DFT results

formula; case; functional; remark; result
NH2 on Ir(111) at an initial Cp coverage of 1.2 nm⁻²; 1.61 nm² cell; RPBE//rev-vdW-DF2; the same calculation in rev-vdW-DF2 missed its lab check on clean surfaces; formation energy (against NH3(g) and H2(g)) 0.27 eV
O monovacancy near the interface of Al2O3-capped, In-terminated InP(001); 3.5 Å into the amorphous Al2O3 from interface 1, the upper cation-terminated (001) face of InP against Al2O3, at a site bonded to 3 Al, Fermi level at the VBM of InP, against O2 molecules; HSE06; "one site in one model; not checked against measurements"; "formation energy (charge +1) 5.88 eV; formation energy (charge 0) 6.66 eV"
Ga vacancy near the SiO2 interface on both polar faces of Al0.25Ga0.75N; 3.9 Å into the Al0.25Ga0.75N from interface 2, the N face, (000-1), of Al0.25Ga0.75N against SiO2, at a site bonded to 4 N, Fermi level at the VBM of Al0.25Ga0.75N, against α-Ga; HISS; "one site in one model; a broken-symmetry spin state; a hybrid's energy for a metal is a doubtful reference; not checked against measurements"; formation energy (charge +1) 6.50 eV
an O vacancy near the interface of SiO2 on Si0.75Ge0.25(001) strained to Si; 0.4 Å into the amorphous SiO2 from interface 1, at a site bonded to 2 Si, Fermi level at the VBM of Si0.75Ge0.25, against O2 molecules; HISS; "one site in one model; not checked against measurements"; "formation energy (charge +2) 7.78 eV; formation energy (charge +1) 7.85 eV; formation energy (charge 0) 5.25 eV"
N* on Al/Ni-terminated NiAl(110) with 7.5 Al(CH3)* per nm²; 0.94 nm² cell; optB88-vdW//rev-vdW-DF2; the same calculation in rev-vdW-DF2 missed its lab check on clean surfaces; "formation energy (against NH3(g) and H2(g)) 1.07 eV; change in adsorption energy from the clean surface (positive if weaker) 0.75 eV"
C2H5-precovered Ru(10-15) (5.9 C2H5 per nm²) with adsorbed CH3O; 1.35 nm² cell; RPBE//rev-vdW-DF2; "the same calculation in rev-vdW-DF2 missed its lab check on clean surfaces; the layer rearranges into a higher form than its reference, and a lower one may exist; the layer has a lower arrangement that the search missed; the search may have missed a lower arrangement of the layer"; "formation energy (against CH4(g), H2O(g) and H2(g)) 2.29 eV; change in adsorption energy from the clean surface (positive if weaker) 1.63 eV"
Zr(CH3O)(MeCp) adsorbed on Al-terminated D023-ZrAl3(110); -; r2SCAN+rVV10//rev-vdW-DF2; the same calculation in rev-vdW-DF2 missed its lab check; formation energy (against Zr(s), CH4(g), H2O(g) and H2(g)) 3.91 eV
O vacancy near the interface of HfO2/SiO2 on Si(001) (model 2); 2.0 Å into the amorphous HfO2 from interface 3, the second interface of SiO2 with HfO2, at a site bonded to 3 Hf, Fermi level at the VBM of Si, against O2 molecules; HSE06; "one site in one model; the defect moves or rebonds away from this site; a lower structure may be missing; not checked against measurements"; formation energy (charge +2) 2.84 eV